First-principles data

tetragonal PbSi2C3 in I-4m2 by GW (G0W0@PBE) -> calculated minimum direct energy gap 1.815 eV
Ca2MgH4Sb2O10 in P-1 by HSE06@PBE -> calculated minimum direct energy gap 4.608 eV